First-principles data

ZrAu2Ga(110) (Fm-3m), slab thickness = 9.3 Å / r²SCAN+SOC / density of states within about 0.2 eV of the Fermi level: 0.643 states/eV per atom
TaWN(100) (P4/nmm), slab thickness = 4.6 Å / r²SCAN / density of states within about 0.2 eV of the Fermi level: 0.604 states/eV per atom
Ni3GaTe2 (P63/mmc), sheet, 4 layers / DFT-LDA / density of states within about 0.2 eV of the Fermi level: 0.641 states/eV per atom
Fe2Ge (P-62m) / GGA-PBEsol / density of states within about 0.2 eV of the Fermi level: 0.665 states/eV per atom / spin polarisation near the Fermi level: -59.92 % / shear modulus (Hill average): 54.83 GPa / Young's modulus (Hill average): 149.4 GPa / elastic constant C11: 287.1 GPa / elastic constant C12: 184.0 GPa